First-principles data

RbAcTiO$_{4}$ [P2$_{1}$2$_{1}$2$_{1}$] / r²SCAN / electronic permittivity by r2SCAN 3.63
α-Zn$_{2}$V$_{2}$O$_{7}$ / r²SCAN / electronic permittivity by r2SCAN 4.15
MgSO$_{4}$ [R$\bar{3}$c] / r²SCAN / electronic permittivity by r2SCAN 2.38
vacancy-ordered double perovskite Cs$_{2}$TeCl$_{6}$ / r²SCAN / electronic permittivity by r2SCAN 3.30
4H-PbI$_{2}$ [P6$_{3}$mc] / r²SCAN / electronic permittivity by r2SCAN 5.60; vs experimental value: PbI2 (2H, P-3m1): electronic permittivity 6.1 (in the basal plane)
Sr3Ga2O5I2 [I4/mmm] / r²SCAN / electronic permittivity by r2SCAN 4.13
YHgP$_{3}$O$_{9}$ [P$\bar{6}$c2] / r²SCAN / electronic permittivity by r2SCAN 2.58
NaSbF4 [P21/c] / r²SCAN / electronic permittivity by r2SCAN 2.46
CuCdI$_{3}$ [P$\bar{3}$1m] / r²SCAN / electronic permittivity by r2SCAN 5.28
Bi(IO$_{3}$)$_{2}$Br [C2] / r²SCAN / electronic permittivity by r2SCAN 4.77
Si2O(BO3)2 [P-3] / r²SCAN / electronic permittivity by r2SCAN 2.29
C$_{11}$H$_{9}$O$_{10}$ [P$\bar{3}$] / r²SCAN / electronic permittivity by r2SCAN 2.03
CaSnSiO5 [C2/c] / r²SCAN / electronic permittivity by r2SCAN 3.21
CsBi$_{2}$F$_{7}$ [C2/c] / r²SCAN / electronic permittivity by r2SCAN 2.78
BiPO$_{4}$ [I4$_{1}$/amd] / r²SCAN / electronic permittivity by r2SCAN 3.93
Tl$_{8}$Si$_{3}$Te$_{3}$Se$_{7}$ [P1] / r²SCAN / electronic permittivity by r2SCAN 9.61